First-principles data

## a-SiO<sub>2</sub> with 4.1 OH/nm², reaction O-H* + O-Hf(OMe)3* → (O)2Hf(OMe)2* + MeOH (later ligand exchange; following O-H* + Hf(OMe)4 → O-Hf(OMe)3* + MeOH; the grafted Hf is bonded to one O and two OH of the surface), lateral cell area of 1.45 nm²
r2SCAN+rVV10 results
remark: one patch of a glass that a learned potential made
d(H–O) at the TS (bond formed): 1.26 Å
R(O-H) in the transition-state geometry, bond broken: 1.16 Å
R(Hf-O) in the transition-state geometry, bond broken: 2.08 Å
lower bound on the TS imaginary frequency: 607 cm^-1